F6 Ge1 Hg3 Te2 (space group C2/m, No. 12)
functional: r²SCAN+rVV10
mean net atomic charge of Hg from Bader analysis: 0.45 e
mean net atomic charge of Ge from Bader analysis: 2.78 e
mean net atomic charge of Te from Bader analysis: 0.22 e
mean net atomic charge of F from Bader analysis: -0.76 e